PBEsol gives the band of the antisymmetric Zr-Cl stretch of Cl bonded to Zr (one mode per cell) at the reacting site after the step Hf-O-H* + ZrCl4 → Hf-O-ZrCl3* + HCl (earlier: HfCl4 binds at O-H and loses Cl as HCl, then H2O replaces the grafted group's Cl with OH, releasing HCl (three times)) on hydroxylated α-cristobalite SiO2(101) (single silanols, 4.9 OH/nm²) (1.6 nm² cell) (remark: not checked against measurements; the product may have lower forms; rough, from few k-points) an IR band intensity per simulation cell (sum over both field directions parallel to the surface) of 14 km/mol.
HISS predicts that an interstitial Rh atom in β-silicon nitride (net spin 1 μB at charge -2 and 0 μB at charge -3) (remark: one charge is never the lowest (negative U); the same atoms are lower as another defect; such barriers missed their lab check, and real ones can be far lower) has a classical electron trapping barrier from configuration-coordinate potential energy curves, defect charge -2 before capture of 0.00 eV and a Marcus barrier for electron capture in charge state -2 of 0.02 eV.